r²SCAN run on cobalt substituted for nickel at the (110) twin boundary in MnP-structured NiSi, substitutional at a Ni site 2.9 Å from the GB plane, one solute per 0.68 nm² (remark: not checked against measurements) finished: solute binding energy relative to a substitutional site in bulk NiSi, negative if bound = 0.07 eV